{"compound": "TaMoSe4", "space_group": "P-6m2", "method": "r2SCAN+rVV10", "interband ε2 (0.5 eV)": 2.7, "interband ε2 (0.75 eV)": 0.73, "interband ε2 (1 eV)": 0.65, "interband ε2 (1.25 eV)": 3.4, "interband ε2 (1.5 eV)": 5.1, "interband ε2 (2 eV)": 5.5}
{"compound": "Ba₃Pt₂Zn₄", "space_group": "C2/m, no. 12", "method": "r2SCAN", "interband ε2 (3 eV)": 7.1, "interband ε2 (5 eV)": 3.0}
{"compound": "Sr₂Ag₃ZnSn₄", "space_group": "P4̄m2, no. 115", "method": "r2SCAN", "interband ε2 (3 eV)": 13, "interband ε2 (5 eV)": 4.6}
{"compound": "DyRhSn", "space_group": "P6̄2m, no. 189", "method": "r2SCAN", "interband ε2 (3 eV)": 15, "interband ε2 (5 eV)": 9.4}
{"compound": "Ca₃Ga₅", "space_group": "Cmcm, no. 63", "method": "r2SCAN", "interband ε2 (3 eV)": 17, "interband ε2 (5 eV)": 5.0}
{"compound": "BaCu₂In", "space_group": "R3̄m, no. 166", "method": "r2SCAN", "interband ε2 (3 eV)": 4.6, "interband ε2 (5 eV)": 3.6}
{"compound": "YAgGa5", "space_group": "P4/mmm", "method": "r2SCAN", "interband ε2 (3 eV)": 13, "interband ε2 (5 eV)": 5.5}
{"compound": "Ca₅Cu₂Sn", "space_group": "I4/mcm, no. 140", "method": "r2SCAN", "interband ε2 (3 eV)": 6.6, "interband ε2 (5 eV)": 4.4}
{"compound": "La₄O₃N", "space_group": "Cmmm, no. 65", "method": "r2SCAN", "interband ε2 (0.5 eV)": 13, "interband ε2 (0.75 eV)": 3.1, "interband ε2 (1 eV)": 1.0, "interband ε2 (1.25 eV)": 0.43, "interband ε2 (1.5 eV)": 0.23, "interband ε2 (2 eV)": 1.0}
{"compound": "LiCaPt₂Si₂", "space_group": "P3̄m1, no. 164", "method": "r2SCAN", "interband ε2 (0.5 eV)": 17, "interband ε2 (0.75 eV)": 25, "interband ε2 (1 eV)": 16, "interband ε2 (1.25 eV)": 13, "interband ε2 (1.5 eV)": 11, "interband ε2 (2 eV)": 9.4}
{"compound": "La₃MgRh₈", "space_group": "R3m, no. 160", "method": "r2SCAN", "interband ε2 (3 eV)": 16, "interband ε2 (5 eV)": 9.3}
{"compound": "La₂Ni₅Zn₅", "space_group": "Pmmm, no. 47", "method": "r2SCAN", "interband ε2 (3 eV)": 9.0, "interband ε2 (5 eV)": 6.4}
{"compound": "shandite-type Pd₃Pb₂S₂", "method": "r2SCAN", "interband ε2 (0.5 eV)": 45, "interband ε2 (0.75 eV)": 35, "interband ε2 (1 eV)": 29, "interband ε2 (1.25 eV)": 24, "interband ε2 (1.5 eV)": 23, "interband ε2 (2 eV)": 15}
{"compound": "UBi", "space_group": "Pm3̄m, no. 221", "method": "r2SCAN+rVV10", "interband ε2 (3 eV)": 15, "interband ε2 (5 eV)": 14}
{"compound": "Ba₂InTiO₆", "space_group": "Fm3̄m, no. 225", "method": "r2SCAN", "interband ε2 (0.5 eV)": 5.2, "interband ε2 (0.75 eV)": 1.8, "interband ε2 (1 eV)": 1.3, "interband ε2 (1.25 eV)": 0.51, "interband ε2 (1.5 eV)": 0.59, "interband ε2 (2 eV)": 0.27}
{"compound": "BaRh₂P₄", "space_group": "I4/mmm, no. 139", "method": "r2SCAN", "interband ε2 (0.5 eV)": 63, "interband ε2 (0.75 eV)": 20, "interband ε2 (1 eV)": 14, "interband ε2 (1.25 eV)": 11, "interband ε2 (1.5 eV)": 10, "interband ε2 (2 eV)": 12}